{"formula": "SnGeSb4Te8", "sg": "Pm", "case": "sheet, 1 layer", "xc": "rVV10", "remark": "doubtful", "E_vac − E_VBM [eV]": 5.26}